Computed values

Q: What does HSE06 hybrid DFT give for an Au_Ni× center in MgNiAu6 [#123] (32-atom simulation cell)?
A: The density of states within about 0.4 eV of the Fermi energy is 0.283 states/eV per atom.

Task: estimate the DFT (PBEsol) result for a Mo_Mn center in MnFeAs [#216] (1 in every 8 substituted).
Answer: substitution energy E_sub -0.5 eV

Q: What does MACE-MPA-0 (machine-learned potential) give for a (0001)-oriented surface of Ti2VMo2 [#166] (4.5 Å thick)?
A: The specific surface energy is 2.1 J m-2.

Q: What does r2SCAN meta-GGA give for a (001)-oriented surface of ErSnGe [#63] (4.0 Å thick) (remark: doubtful: it includes the strain energy of another functional's geometry)?
A: The specific surface energy is 0.8 J m-2.

Task: estimate the DFT (PBEsol) result for a free-standing 2D crystal of Mn2CoO6 (remark: not the ground state).
Answer: maximum spin magnetic moment on a single atom 2.505 μB

Q: What does HISS+SOC give for a (100)-oriented surface of InGa3Al2N6 [#5] (14.4 Å thick)?
A: The E_vac − E_CBM is 3.4 eV.

Q: What does r2SCAN meta-GGA give for Mg3Ga [#187]?
A: The mean atomic volume is 21 A^3/atom.

Q: What does HSE06 hybrid DFT give for c-Zr3N4 [I-43d]?
A: The computed largest energy gap near the Fermi level is 1.558 eV and the computed energy of the lowest unoccupied state relative to the highest occupied state is 1.558 eV.
As measured, Zr3N4 (I-43d) has a band gap of 1.6 eV (cubic (c-Zr3N4)).

Q: What does HSE06+D3(BJ) give for a N_Se center (site 3 of 5) in Hf3Ti2Se10 [#164] (1 in every 30 substituted)?
A: The computed largest energy gap near the Fermi level is 0.389 eV and the computed energy of the lowest unoccupied state relative to the highest occupied state is 0.000 eV.

Q: What does HSE06 hybrid DFT give for Y2CuAl3 [#8]?
A: The computed VBM–CBM gap is 0.0 eV.

Task: estimate the rev-vdW-DF2 result for NbMoSe3Te [#44].
Answer: density of states within about 0.4 eV of the Fermi energy 0.519 states/eV per atom

Task: estimate the HSE06 hybrid DFT result for a (100)-oriented surface of Fe4Co3 [#139] (7.0 Å thick) (remark: doubtful: it includes the strain energy of another functional's geometry).
Answer: specific surface energy 2.7 J m-2

Q: What does HISS give for the (10-10) surface of PtAu [P63/mmc] (9.7 Å film)?
A: The computed VBM–CBM gap is 0.0 eV.
Experimentally, bulk Au0.5Pt0.5 (alloy) has a band gap of 0 eV (metallic, no gap).

Q: What does DFT-LDA give for a free-standing 2D crystal of Ta2WMoO11 [#160] (1 ML) (remark: doubtful)?
A: The ionisation energy is 9.2 eV.

Task: estimate the HSE06 hybrid DFT result for a Zn_i× center in Ba2Zn6Sn3 [#157] (33-atom simulation cell, with respect to the elemental phases) (remark: doubtful: it includes the strain energy of another functional's geometry).
Answer: formation energy E_f 0.5 eV

Q: What does HSE06 hybrid DFT give for a Zn_Al center (6-fold site) in MgGaAlO4 [#8] (1 in every 8 substituted)?
A: The cell length a is 10.07 Å, the b lattice parameter is 5.806 Å, the unit-cell parameter c is 5.797 Å, the mean distance between the dopant and its 6 nearest neighbours is 2.057 Å and the relative change in volume per atom is 0.873 %.